Computed values

Calculations on gaseous SnCl2(OMe2) (name: dichloro(dimethyl ether)tin) with binary-encounter-Bethe (BEB) theory on G0W0 levels//ωB97X-D3(BJ) (remark: not checked against measurements) yield a σ_ion (total, electron impact, 10 eV) of 0.139 Å², a σ_ion (total, electron impact, 12 eV) of 1.03 Å², a σ_ion (total, electron impact, 15 eV) of 3.58 Å², a σ_ion (total, electron impact, 20 eV) of 8.02 Å², a σ_ion (total, electron impact, 30 eV) of 14.0 Å² and a σ_ion (total, electron impact, 50 eV) of 18.5 Å².

With binary-encounter-Bethe (BEB) theory on G0W0 levels//ωB97X-D3(BJ), we obtain for gaseous BiBr2 (name: bismuth dibromide) (remark: not checked against measurements) a σ_ion (total, electron impact, 10 eV) of 0.305 Å², a σ_ion (total, electron impact, 12 eV) of 1.46 Å², a σ_ion (total, electron impact, 15 eV) of 4.28 Å², a σ_ion (total, electron impact, 20 eV) of 7.83 Å², a σ_ion (total, electron impact, 30 eV) of 11.8 Å² and a σ_ion (total, electron impact, 50 eV) of 14.0 Å².

Calculations on gaseous SiH(NiPr2) (name: (diisopropylamido)hydridosilicon) with binary-encounter-Bethe (BEB) theory on G0W0 levels//ωB97X-D3(BJ) (remark: not checked against measurements) yield a σ_ion (total, electron impact, 10 eV) of 0.586 Å², a σ_ion (total, electron impact, 12 eV) of 1.52 Å², a σ_ion (total, electron impact, 15 eV) of 3.96 Å², a σ_ion (total, electron impact, 20 eV) of 9.48 Å², a σ_ion (total, electron impact, 30 eV) of 17.2 Å² and a σ_ion (total, electron impact, 50 eV) of 23.1 Å².

With binary-encounter-Bethe (BEB) theory on G0W0 levels//ωB97X-D3(BJ), we obtain for gaseous thd (name: the neutral radical of the 2,2,6,6-tetramethyl-3,5-heptanedionato ligand) (remark: not checked against measurements) a σ_ion (total, electron impact, 10 eV) of 0.0494 Å², a σ_ion (total, electron impact, 12 eV) of 0.543 Å², a σ_ion (total, electron impact, 15 eV) of 3.07 Å², a σ_ion (total, electron impact, 20 eV) of 9.93 Å², a σ_ion (total, electron impact, 30 eV) of 20.5 Å² and a σ_ion (total, electron impact, 50 eV) of 29.5 Å².

Calculations on gaseous VCl3(OtBu) (name: (tert-butoxo)trichlorovanadium) with binary-encounter-Bethe (BEB) theory on G0W0 levels//ωB97X-D3(BJ) (remark: not checked against measurements) yield a σ_ion (total, electron impact, 10 eV) of 0.0283 Å², a σ_ion (total, electron impact, 12 eV) of 0.345 Å², a σ_ion (total, electron impact, 15 eV) of 3.10 Å², a σ_ion (total, electron impact, 20 eV) of 9.15 Å², a σ_ion (total, electron impact, 30 eV) of 17.7 Å² and a σ_ion (total, electron impact, 50 eV) of 24.7 Å².

With binary-encounter-Bethe (BEB) theory on G0W0 levels//ωB97X-D3(BJ), we obtain for gaseous GaFCl (name: chlorofluorogallium) (remark: not checked against measurements) a σ_ion (total, electron impact, 10 eV) of 0.0123 Å², a σ_ion (total, electron impact, 12 eV) of 0.145 Å², a σ_ion (total, electron impact, 15 eV) of 0.888 Å², a σ_ion (total, electron impact, 20 eV) of 2.52 Å², a σ_ion (total, electron impact, 30 eV) of 4.71 Å² and a σ_ion (total, electron impact, 50 eV) of 6.69 Å².

With binary-encounter-Bethe (BEB) theory on Hartree-Fock orbitals with an ωB97M-V threshold, we obtain for gaseous AsS2 (name: arsenic disulfide) (remark: not checked against measurements; its ionization threshold is unsure) a σ_ion (total, electron impact, 10 eV) of 0.119 Å² and a σ_ion (total, electron impact, 12 eV) of 0.937 Å².

With binary-encounter-Bethe (BEB) theory on G0W0 levels//ωB97X-D3(BJ), we obtain for gaseous VI2 (name: vanadium diiodide) (remark: not checked against measurements) a σ_ion (total, electron impact, 10 eV) of 0.0309 Å², a σ_ion (total, electron impact, 12 eV) of 1.80 Å², a σ_ion (total, electron impact, 15 eV) of 4.76 Å², a σ_ion (total, electron impact, 20 eV) of 8.32 Å², a σ_ion (total, electron impact, 30 eV) of 12.4 Å² and a σ_ion (total, electron impact, 50 eV) of 14.5 Å².

Calculations on gaseous InI (name: indium monoiodide) with binary-encounter-Bethe (BEB) theory on G0W0 levels//ωB97X-D3(BJ) (remark: not checked against measurements) yield a σ_ion (total, electron impact, 10 eV) of 0.608 Å², a σ_ion (total, electron impact, 12 eV) of 2.09 Å², a σ_ion (total, electron impact, 15 eV) of 4.18 Å², a σ_ion (total, electron impact, 20 eV) of 6.61 Å², a σ_ion (total, electron impact, 30 eV) of 9.23 Å² and a σ_ion (total, electron impact, 50 eV) of 10.7 Å².

With binary-encounter-Bethe (BEB) theory on G0W0 levels//ωB97X-D3(BJ), we obtain for gaseous AlH2(iPr) (name: dihydrido(isopropyl)aluminium) (remark: not checked against measurements) a σ_ion (total, electron impact, 10 eV) of 0.0472 Å², a σ_ion (total, electron impact, 12 eV) of 0.497 Å², a σ_ion (total, electron impact, 15 eV) of 2.09 Å², a σ_ion (total, electron impact, 20 eV) of 5.42 Å², a σ_ion (total, electron impact, 30 eV) of 9.81 Å² and a σ_ion (total, electron impact, 50 eV) of 12.9 Å².

Calculations on gaseous Si(iBu)Cl2 (name: dichloro(isobutyl)silicon) with binary-encounter-Bethe (BEB) theory on G0W0 levels//ωB97X-D3(BJ) (remark: not checked against measurements) yield a σ_ion (total, electron impact, 10 eV) of 0.188 Å², a σ_ion (total, electron impact, 12 eV) of 0.532 Å², a σ_ion (total, electron impact, 15 eV) of 2.90 Å², a σ_ion (total, electron impact, 20 eV) of 8.07 Å², a σ_ion (total, electron impact, 30 eV) of 15.3 Å² and a σ_ion (total, electron impact, 50 eV) of 20.7 Å².

Calculations on gaseous Zn(NH2)2 (name: diamidozinc) with binary-encounter-Bethe (BEB) theory on G0W0 levels//ωB97X-D3(BJ) (remark: not checked against measurements) yield a σ_ion (total, electron impact, 10 eV) of 0.154 Å², a σ_ion (total, electron impact, 12 eV) of 0.648 Å², a σ_ion (total, electron impact, 15 eV) of 1.54 Å², a σ_ion (total, electron impact, 20 eV) of 3.14 Å², a σ_ion (total, electron impact, 30 eV) of 5.50 Å² and a σ_ion (total, electron impact, 50 eV) of 7.72 Å².

Calculations on gaseous VO(OiPr) (name: isopropoxooxovanadium) with binary-encounter-Bethe (BEB) theory on G0W0 levels//ωB97X-D3(BJ) (remark: not checked against measurements) yield a σ_ion (total, electron impact, 10 eV) of 0.132 Å², a σ_ion (total, electron impact, 12 eV) of 0.692 Å², a σ_ion (total, electron impact, 15 eV) of 2.38 Å², a σ_ion (total, electron impact, 20 eV) of 5.88 Å², a σ_ion (total, electron impact, 30 eV) of 10.9 Å² and a σ_ion (total, electron impact, 50 eV) of 15.2 Å².

With binary-encounter-Bethe (BEB) theory on G0W0 levels//ωB97X-D3(BJ), we obtain for gaseous SnH3(SH) (name: trihydrido(sulfanyl)tin) (remark: not checked against measurements) a σ_ion (total, electron impact, 10 eV) of 0.0433 Å², a σ_ion (total, electron impact, 12 eV) of 0.536 Å², a σ_ion (total, electron impact, 15 eV) of 2.21 Å², a σ_ion (total, electron impact, 20 eV) of 4.83 Å², a σ_ion (total, electron impact, 30 eV) of 7.99 Å² and a σ_ion (total, electron impact, 50 eV) of 9.75 Å².

With binary-encounter-Bethe (BEB) theory on G0W0 levels//ωB97X-D3(BJ), we obtain for gaseous InMe2(NH2) (name: amidodimethylindium) (remark: not checked against measurements) a σ_ion (total, electron impact, 10 eV) of 0.230 Å², a σ_ion (total, electron impact, 12 eV) of 0.983 Å², a σ_ion (total, electron impact, 15 eV) of 2.46 Å², a σ_ion (total, electron impact, 20 eV) of 5.56 Å², a σ_ion (total, electron impact, 30 eV) of 9.85 Å² and a σ_ion (total, electron impact, 50 eV) of 13.4 Å².

With binary-encounter-Bethe (BEB) theory on G0W0 levels//ωB97X-D3(BJ), we obtain for gaseous GeMe3(OtBu) (name: (tert-butoxy)trimethylgermane) (remark: not checked against measurements) a σ_ion (total, electron impact, 10 eV) of 0.0565 Å², a σ_ion (total, electron impact, 12 eV) of 0.721 Å², a σ_ion (total, electron impact, 15 eV) of 3.14 Å², a σ_ion (total, electron impact, 20 eV) of 9.39 Å², a σ_ion (total, electron impact, 30 eV) of 18.3 Å² and a σ_ion (total, electron impact, 50 eV) of 25.4 Å².

Calculations on gaseous SiHFI (name: fluoroiodosilyl radical) with binary-encounter-Bethe (BEB) theory on G0W0 levels//ωB97X-D3(BJ) (remark: not checked against measurements) yield a σ_ion (total, electron impact, 10 eV) of 0.112 Å², a σ_ion (total, electron impact, 12 eV) of 0.840 Å², a σ_ion (total, electron impact, 15 eV) of 2.36 Å², a σ_ion (total, electron impact, 20 eV) of 4.63 Å², a σ_ion (total, electron impact, 30 eV) of 7.60 Å² and a σ_ion (total, electron impact, 50 eV) of 9.54 Å².

With binary-encounter-Bethe (BEB) theory on Hartree-Fock orbitals with an ωB97M-V threshold, we obtain for gaseous Mn(CF3)(CO)5 (name: pentacarbonyl(trifluoromethyl)manganese) (remark: not checked against measurements; its ionization threshold is unsure) a σ_ion (total, electron impact, 10 eV) of 0.105 Å², a σ_ion (total, electron impact, 12 eV) of 0.380 Å², a σ_ion (total, electron impact, 15 eV) of 0.999 Å², a σ_ion (total, electron impact, 20 eV) of 2.74 Å², a σ_ion (total, electron impact, 30 eV) of 8.66 Å² and a σ_ion (total, electron impact, 50 eV) of 15.3 Å².

Calculations on gaseous GaClBr (name: bromochlorogallium) with binary-encounter-Bethe (BEB) theory on G0W0 levels//ωB97X-D3(BJ) (remark: not checked against measurements) yield a σ_ion (total, electron impact, 10 eV) of 0.0824 Å², a σ_ion (total, electron impact, 12 eV) of 0.488 Å², a σ_ion (total, electron impact, 15 eV) of 2.27 Å², a σ_ion (total, electron impact, 20 eV) of 5.02 Å², a σ_ion (total, electron impact, 30 eV) of 8.21 Å² and a σ_ion (total, electron impact, 50 eV) of 10.4 Å².

With binary-encounter-Bethe (BEB) theory on G0W0 levels//ωB97X-D3(BJ), we obtain for gaseous StBu (name: tert-butanethiyl radical) (remark: not checked against measurements) a σ_ion (total, electron impact, 10 eV) of 0.168 Å², a σ_ion (total, electron impact, 12 eV) of 0.734 Å², a σ_ion (total, electron impact, 15 eV) of 2.35 Å², a σ_ion (total, electron impact, 20 eV) of 5.94 Å², a σ_ion (total, electron impact, 30 eV) of 11.0 Å² and a σ_ion (total, electron impact, 50 eV) of 14.9 Å².

With binary-encounter-Bethe (BEB) theory on G0W0 levels//ωB97X-D3(BJ), we obtain for gaseous SnF(OH)2 (name: fluorodihydroxotin) (remark: not checked against measurements) a σ_ion (total, electron impact, 10 eV) of 0.00689 Å², a σ_ion (total, electron impact, 12 eV) of 0.131 Å², a σ_ion (total, electron impact, 15 eV) of 0.812 Å², a σ_ion (total, electron impact, 20 eV) of 2.57 Å², a σ_ion (total, electron impact, 30 eV) of 5.25 Å² and a σ_ion (total, electron impact, 50 eV) of 7.77 Å².

Calculations on gaseous InH2(NEtMe) (name: (ethylmethylamido)dihydridoindium) with binary-encounter-Bethe (BEB) theory on G0W0 levels//ωB97X-D3(BJ) (remark: not checked against measurements) yield a σ_ion (total, electron impact, 10 eV) of 0.370 Å², a σ_ion (total, electron impact, 12 eV) of 1.07 Å², a σ_ion (total, electron impact, 15 eV) of 2.87 Å², a σ_ion (total, electron impact, 20 eV) of 6.58 Å², a σ_ion (total, electron impact, 30 eV) of 11.8 Å² and a σ_ion (total, electron impact, 50 eV) of 16.1 Å².

With binary-encounter-Bethe (BEB) theory on G0W0 levels//ωB97X-D3(BJ), we obtain for gaseous MgH(NHMe) (name: hydrido(methylamido)magnesium) (remark: not checked against measurements) a σ_ion (total, electron impact, 10 eV) of 0.335 Å², a σ_ion (total, electron impact, 12 eV) of 1.02 Å², a σ_ion (total, electron impact, 15 eV) of 2.35 Å², a σ_ion (total, electron impact, 20 eV) of 4.62 Å², a σ_ion (total, electron impact, 30 eV) of 7.42 Å² and a σ_ion (total, electron impact, 50 eV) of 9.33 Å².

Calculations on gaseous InHMe2 (name: hydridodimethylindium) with binary-encounter-Bethe (BEB) theory on G0W0 levels//ωB97X-D3(BJ) (remark: not checked against measurements) yield a σ_ion (total, electron impact, 10 eV) of 0.0971 Å², a σ_ion (total, electron impact, 12 eV) of 0.725 Å², a σ_ion (total, electron impact, 15 eV) of 2.00 Å², a σ_ion (total, electron impact, 20 eV) of 4.65 Å², a σ_ion (total, electron impact, 30 eV) of 8.23 Å² and a σ_ion (total, electron impact, 50 eV) of 11.1 Å².